Calculated properties

formula; space group; theory; remark; net magnetic moment μ [μB per atom]
GeTe₂; I4̄2d; r2SCAN+rVV10; -; 0.00
Hf₃SiO; Cmcm; r2SCAN+rVV10; -; 0.00
Tb2Ni2Sn; Immm; r2SCAN meta-GGA; 4f moments left out; 0.00
La₂AlGe₂; C2/c; r2SCAN+rVV10; -; 0.13
CuTeSeCl; P2₁/c; r2SCAN+rVV10; -; 0.00
Cs24SrPr7O24; Cm; r2SCAN0; "4f moments left out; the magnetic order is undecided"; 0.02
KIn₅Se₈; C2/m; r2SCAN+rVV10; -; 0.00
GaSiSe; R-3m; r2SCAN meta-GGA; -; 0.00
LaAgOSe; P4/nmm; r2SCAN meta-GGA; -; 0.00
beta-PbO; Pbcm; optB86b-vdW; -; 0.00
CuIn2AsS2; I-4m2; HSE06 hybrid DFT; -; 0.00
CeCuIn; P6̄2m; r2SCAN meta-GGA; the magnetic order is undecided; 0.43
KLuZnTe₃; Cmcm; r2SCAN+rVV10; -; 0.00
Ba₄Cu; P6₃/mmc; vdW-DF3-opt2; -; 0.00
weberite-type La₃TaO₇; -; r2SCAN meta-GGA; -; 0.00
ThRhIn; P-62m; r2SCAN meta-GGA; -; 0.00
HgZn3S4; P-43m; r2SCAN+rVV10; -; 0.00
MgCdSi₂P₄; I4̄2m; r2SCAN meta-GGA; -; 0.00
Y5CS4; I4/m; DFT (PBEsol); -; 0.00
CdZnS₂; P4̄m2; r2SCAN meta-GGA; -; 0.00
GaAsO₄; C222₁; r2SCAN meta-GGA; -; 0.00
Ba2Ni3N2; Aea2; r2SCAN meta-GGA; the magnetic order is undecided; 0.17
TeF₄; P2₁2₁2₁; r2SCAN+D4; -; 0.00
NaNpO₄; Cmmm; r2SCAN meta-GGA; -; 0.00